Simulation summary

compound; system; theory; remark; initial-state Zn 1s binding energy relative to the average for zinc in the defect-free film [eV]; defect-induced initial-state shift in the Zn 1s binding energy of the same atom [eV]
amorphous InGaZnO4 (cooled at 270 K/ps); "Zn atom (bonded to 4 O; to 5 O without the defect; 2.82 Å from the defect) at interstitial H (charge -1; as a hydroxyl; nearest metals Ga at 2.5 Å, Zn at 2.6 Å, Zn at 2.7 Å, In at 2.7 Å and Zn at 2.8 Å)"; r2SCAN; "not checked against measurements; a learned potential made the glass; it may ionize in a larger cell; metals trap two of the electrons, and in HSE06 such forms are almost never as stable as charge +1; includes a lasting rearrangement of the glass; without the cell's charged background, about 0.2 eV higher per unit of positive charge; with the core hole its sign may differ"; 0.00; 0.35